Sn₃SSe₅, isolated sheet by HSE06 (remark: doubtful) => VBM depth below vacuum 6.72 eV
MnI₂, isolated sheet, keeping the MgI₂ lattice by r2SCAN => VBM depth below vacuum 5.81 eV
ZnCdTe₂ in R3m, no. 160 by HSE06@PBE => computed band gap 1.33 eV
InGaPAs in R3m by HSE06 => computed lowest direct bandgap 0.455 eV
erniggliite (Tl₂As₂SnS₆) by r2SCAN => electron effective mass m* 0.40 mₑ
δ′-NbN in P6₃/mmc, no. 194, biaxially strained by -1% in the (0001) plane by r2SCAN => average DOS within approximately ±0.2 eV of the Fermi level 0.166 states/eV per atom, Fermi-surface average of vF 4.494 10⁵ m/s, strain energy per atom 5.004 meV atom⁻¹, half-trace of the in-plane stress tensor (compression negative) -7.927 GPa
Zr₃SiO₈ in P4̄3m, no. 215, [110] axis strained uniaxially by +1.2% by r2SCAN (remark: doubtful) => orientationally averaged effective hole mass (harmonic average) 2.954 mₑ
tetragonal PbTiO3 in P4mm by PBEsol (remark: doubtful) => computed lowest direct bandgap 2.182 eV
In₂Zn₃Si₃N₈ in Pm, no. 6, [100] axis strained uniaxially by -1% by PBEsol (remark: doubtful) => orientationally averaged effective hole mass (harmonic average) 0.766 mₑ
Sn₈CuPd in C222, no. 21, uniaxially strained by +2.4% along [100], zero transverse strain by PBE (remark: doubtful) => strain energy per atom 2.730 meV atom⁻¹
Pb₃GeSSe₂Te, isolated sheet, uniaxial Δa/a0 = +1.5%, with a the shortest lattice vector by PBE (remark: doubtful) => CBM depth below vacuum 3.60 eV
La2TiScO6 in P4/mmm by PBE => crystallographic density Dx 5.978 g cm⁻³, average nearest-neighbour interatomic distance 2.150 Å, lattice parameter along the a axis 5.676 Å, lattice parameter c 4.023 Å, avg. NN distance at the Sc site (6 neighbors) 2.041 Å
hcp Y in P63/mmc by LDA => average DOS within approximately ±0.2 eV of the Fermi level 1.900 states/eV per atom, Fermi-surface average of vF 2.612 10⁵ m/s
MoWSe₃Te in P3m1, no. 156, [11̄00] axis strained uniaxially by -1.5% by rev-vdW-DF2 => lattice parameter along the a axis 3.324 Å, lattice parameter c 26.71 Å, crystallographic density Dx 8.295 g cm⁻³, average nearest-neighbour interatomic distance 2.567 Å, shortest W–X distance (X in the first shell) 2.539 Å, maximum distance from W to its first-shell neighbors 2.720 Å
Fe3Si in Fm-3m, at 20 GPa by WC => magnetic moment per atom 1.04 μB/atom; vs lab value: Fe3Si (D0_3, Fm-3m) at ambient pressure: saturation moment per atom 1.15 μB (polycrystal, 300 K, MPMS magnetometry)
Tl₅Cl₄I in P4/mmm, no. 123 by PBE => ΔEf -0.90 eV per atom
HfV3N4 in P4/mmm by SevenNet-l3i5 (machine-learned potential) => elastic constant C44 16.08 GPa, Poisson's ratio from the Hill-averaged bulk and shear moduli 0.429, longitudinal wave velocity of the polycrystalline aggregate 7.335 km s⁻¹, aggregate shear-wave velocity VS 2.593 km s⁻¹, Debye temperature from elastic constants 413.4 K
Sn₃Sb₄ in I4̄3d, no. 220, pressure: 20 GPa by PBEsol => average DOS within approximately ±0.4 eV of the Fermi level 0.518 states/eV per atom
Al₂GaIn₄P₇ in R3m, no. 160, [0001] axis strained uniaxially by -1% by PBEsol => volume 23.0 Å^3/atom
SrBi2SnO6 in R32 by PBE => orientationally averaged effective hole mass (harmonic average) 0.334 mₑ
Sn₂Te₂SeS in Pm, no. 6 by PBE => ΔEf -0.17 eV per atom
SnNbSi₄Ge₆ in C222, no. 21 by GFN1-xTB (tight binding) (remark: without LO-TO splitting) => highest optical phonon frequency at Γ 351 cm^-1
LaB₆ in Pm3̄m, no. 221, keeping the CaB₆ lattice by PBE => average DOS within approximately ±0.2 eV of the Fermi level 0.132 states/eV per atom, GH 131.2 GPa, polycrystalline Young's modulus (Hill) 315.8 GPa, elastic constant C11 478.1 GPa, elastic constant C12 27.06 GPa, elastic constant C44 89.83 GPa; vs lab value: unstrained LaB6 (CaB6 type, Pm-3m): Young's modulus 479 GPa; unstrained LaB6 (Pm-3m): C11 474 GPa (single crystal, 200 K, ultrasonic), C12 18.2 GPa (single crystal, 300 K, sound velocity), C44 90.1 GPa (single crystal, 300 K, sound velocity)
Sn₃NbS₈, isolated sheet, strained +0.5% along both in-plane axes by PBE => average nearest-neighbour interatomic distance 2.544 Å, distance between the outermost atomic planes 2.958 Å, shortest Nb–X distance (X in the first shell) 2.502 Å, maximum distance from Nb to its first-shell neighbors 2.502 Å